Formula	Symmetry	System	Method	Remark	Result
FeNiSi	Pnma	-	r2SCAN	-	bulk modulus 183 GPa
Ca2VO4	Pbca	-	HSE06	-	theoretical least direct gap 2.73 eV; density 3.83 g/cm³; energy above competing phases 17 meV/atom
Y12Fe2Ni2CuPb	Immm	-	r2SCAN	-	theoretical band gap 0.00 eV
AgCuSF6	P1	-	r2SCAN+rVV10	-	energy above competing phases 24 meV/atom
Ti2GaB2(10-13) surface	P-6m2	-	r2SCAN	-	surface energy 2.63 J/m2
Cr2CuAs2	P21/m	-	r2SCAN+rVV10	the magnetic order is undecided	largest atomic moment 3.20 μB; magnetisation 0.11 T; size of the spin polarisation at Fermi level 18 %
Mo3PN4	P-6m2	-	r2SCAN+rVV10	the magnetic order is undecided	largest atomic moment 0.09 μB; magnetisation 0.03 T; size of the spin polarisation at Fermi level 1 %; lead of parallel spins over the best other order 1 meV per magnetic atom
TiSn3Sb5	P2221	no spin	r2SCAN+rVV10	-	density 6.71 g/cm³; cohesive energy 3.27 eV/atom; states at Fermi level 0.446 per eV per atom
BaCo4N2	P-1	-	r2SCAN	the magnetic order is undecided	magnetic moment 1.06 μB/atom
rutile magnesium difluoride	-	-	r2SCAN0	-	magnetic moment 0.00 μB/atom
ZnSc2CrO6	P1	-	r2SCAN+U	-	theoretical least direct gap 0.80 eV
V2NiIn5	P4/mbm	-	r2SCAN	-	magnetic moment 0.00 μB/atom